Computed values

crystal  space group  theory  remark  result
trigonal Hg1 Pb3 Se2 Te2  P3m1, trigonal  HSE12  doubtful  hole mass (harmonic mean over directions) 0.505 m_e
monoclinic B2 Ba1 Ca1 O5  C2, monoclinic  PBEsol  doubtful  hole mass (harmonic mean over directions) 3.057 m_e
HfRuAl2  F-43m  MGGAC  -  hole mass (harmonic mean over directions) 0.483 m_e
orthorhombic Al1 B2 Ga1 P4  Amm2, orthorhombic  r2SCAN  -  hole mass (harmonic mean over directions) 0.276 m_e
monoclinic Ba1 S3 Si1  C2/m, monoclinic  PBEsol  doubtful  hole mass (harmonic mean over directions) 1.154 m_e
monoclinic Cd3 Pb1 Se6 Zn2  Cm, monoclinic  WC  -  hole mass (harmonic mean over directions) 1.064 m_e
NaAlSe2S  Cm  r2SCAN  -  hole mass (harmonic mean over directions) 0.142 m_e
PbNbNO2  I4cm  SCAN  -  hole mass (harmonic mean over directions) 0.437 m_e
orthorhombic Al3 As1 P2  Imm2, orthorhombic  optB88-vdW  -  hole mass (harmonic mean over directions) 0.360 m_e
tetragonal Ag1 Al1 Mg2 S4  I-42m, tetragonal  PBEsol  -  hole mass (harmonic mean over directions) 1.796 m_e; shear modulus (Hill average) 19.46 GPa; Young's modulus (Hill average) 53.04 GPa; elastic constant C11 81.38 GPa; elastic constant C12 58.10 GPa; elastic constant C13 56.58 GPa
rhombohedral Cl2 I1 Rb1  R-3m, rhombohedral  rMS-RPBEl  doubtful  hole mass (harmonic mean over directions) 2.307 m_e
BaSr2CaTe4  Cmmm  PBEsol+D3(BJ)-ATM  -  hole mass (harmonic mean over directions) 0.317 m_e; shear modulus (Hill average) 23.04 GPa; Young's modulus (Hill average) 57.91 GPa; highest zone-centre vibration of the computed cell 188.0 cm⁻¹; energy of mixing from Ba3CaTe4 and Sr3CaTe4 in the Cmmm structure -6.285 meV/atom; Poisson's ratio (Hill average) 0.257